Relaxed structures from a DFT study of P on Ge's site next to a vacancy of Ge in GeO2 (P3121)

They can include metastable forms, forms that only their symmetry keeps from distorting, and reference structures, such as a clean host or a free molecule. Many lattices were held, and may come from another functional. Learned potentials proposed many of the starting structures, and made any amorphous part.

A supercell with the defect (40 Ge, 84 O and 1 P atoms, charge -1), relaxed in r2SCAN:
125
Lattice="-2.4936 4.3191 -11.3491 12.4682 -4.3191 0 -9.9746 -8.6383 0" pbc="T T T"
Ge -6.079 -2.066 -11.337
Ge -1.116 -1.824 -11.319
O 3.545 -0.435 -10.902
O 0.789 -4.675 -10.829
O -6.695 -0.55 -10.751
O -1.824 -0.294 -10.831
O -4.08 -5.056 -10.676
O -9.095 -4.721 -10.746
O 6.732 0.759 -10.331
O 8.678 -1.593 -10.204
O 1.258 1.137 -10.164
O -6.278 -3.264 -10.079
O 1.184 -7.337 -10.028
O -1.282 -2.962 -9.988
O 3.889 -2.989 -10.013
O -4.217 1.349 -9.892
Ge 2.367 -0.114 -9.631
Ge -5.201 -4.488 -9.463
Ge -10.23 -4.301 -9.472
Ge -0.266 -4.291 -9.472
Ge -2.894 0.171 -9.513
Ge 4.755 -4.379 -9.417
Ge 7.56 -0.434 -9.375
O 1.341 -1.447 -9.133
O -1.278 -5.641 -8.995
O -3.917 -1.184 -9.025
O -1.224 2.974 -8.998
O -6.263 -5.766 -8.926
O 3.569 -5.559 -8.895
O 6.197 -1.323 -8.737
O -1.486 -8.304 -8.088
O -4.257 -3.882 -8.118
O 3.171 0.283 -8.112
O -1.871 0.486 -8.113
O 5.725 -4.029 -7.989
O 0.68 -3.899 -8.04
O -9.398 -3.826 -7.996
Ge -3.691 -2.284 -7.674
Ge -1.089 -6.673 -7.575
Ge 1.389 -2.352 -7.63
Ge -1.151 1.981 -7.566
Ge -6.16 -6.837 -7.542
Ge 3.65 -6.582 -7.456
Ge 6.344 -2.49 -7.443
O -2.004 -2.439 -7.249
O -4.492 -7.076 -7.073
O -7.126 -2.546 -7.059
O 8.018 -2.679 -6.967
O 3.016 -2.638 -7.049
O 0.496 1.711 -7.039
O 0.524 -6.672 -6.92
O 0.513 -1.559 -6.331
O 0.522 -10.265 -6.19
O -6.973 -6.144 -6.154
O -2.046 -6.039 -6.249
O -4.533 -1.708 -6.246
O 2.904 -5.834 -6.054
O 5.506 -1.801 -6.068
Ge -1.148 -1.839 -5.84
Ge -3.672 -6.321 -5.71
Ge 6.283 -6.25 -5.717
Ge -8.641 -6.28 -5.638
Ge 3.825 -1.981 -5.638
Ge 8.874 -1.94 -5.62
Ge 1.228 -5.968 -5.442
O -4.379 -4.782 -5.282
O -1.745 -0.28 -5.276
O -1.761 -9.022 -5.173
O 3.232 -0.402 -5.162
O 3.325 -9 -5.136
O 5.746 -4.684 -5.145
O 0.614 -4.499 -4.778
O -1.445 -2.907 -4.514
O -6.339 -3.02 -4.35
O -8.815 -7.386 -4.273
O -3.781 -7.327 -4.272
O 1.194 -7.265 -4.236
O 3.661 -3.023 -4.246
O 8.753 -2.977 -4.211
Ge -5.321 -4.353 -3.864
Ge -2.715 -8.618 -3.757
Ge 2.287 -8.537 -3.786
Ge 4.727 -4.319 -3.764
Ge 9.786 -4.343 -3.805
Ge 2.278 0.013 -3.749
O 1.293 -9.923 -3.368
Ge -0.572 -3.933 -3.367
O -6.358 -5.658 -3.306
O -3.677 -1.356 -3.286
O 3.732 -5.651 -3.241
O -1.284 -5.556 -3.2
O 1.363 -1.388 -3.201
O 6.261 -1.32 -3.245
O -4.311 -4.011 -2.493
O 10.845 -3.936 -2.457
O -6.687 -8.238 -2.375
O -1.675 -8.23 -2.4
O 3.259 -8.203 -2.353
O 5.728 -3.928 -2.377
O 0.858 -3.573 -2.289
Ge -3.311 -2.613 -2.073
Ge 1.499 -11.007 -2.011
O -1.669 -3.143 -1.97
Ge -6.084 -6.665 -1.894
Ge -1.077 -6.663 -1.879
Ge 6.415 -2.401 -1.874
Ge 3.916 -6.665 -1.819
P 1.407 -2.188 -1.815
O 3.158 -11.162 -1.48
O 2.949 -2.502 -1.5
O -4.414 -6.915 -1.444
O 5.592 -6.927 -1.379
O 0.596 -6.82 -1.388
O 8.054 -2.72 -1.371
O 0.792 -1.476 -0.691
O 0.646 -10.341 -0.626
O 8.332 -6.288 -0.609
O -4.463 -10.35 -0.539
O -6.881 -6.018 -0.465
O 3.052 -5.924 -0.473
O -1.907 -6.179 -0.408
Ge 6.652 -6.326 -0.102
Ge 3.844 -1.948 -0.058
Ge -0.922 -10.825 -0.03
Ge 3.903 -10.541 -0.017
